First-principles data

PET-OMAD-S (machine-learned potential) run on ZrPd2Al in P63/mmc finished: modulus of rigidity (Hill average) = 51.61 GPa, E_VRH = 138.5 GPa, C11 = 221.6 GPa, C12 = 120.5 GPa, C13 = 91.80 GPa, C33 = 257.4 GPa